r2SCAN+rVV10 run on NiO2, 2D sheet finished: conduction band minimum below the vacuum level = 6.92 eV
HSE06 run on Al3BaCu6Eu2 (C2/m) finished: average volume per atom = 22.0 Å3/atom
vdW-DF-cx run on La2SbSe (R-3m), (11-20) surface, 6.6 Å film finished: work function φ = 3.01 eV
r2SCAN run on AgCa2Pd3 (R-3m), point defect Ag_Pd^0, periodic cell with 24 atoms finished: average outward displacement of the defect's nearest neighbors = 0.005 angstrom, greatest distance moved by any host atom = 0.060 angstrom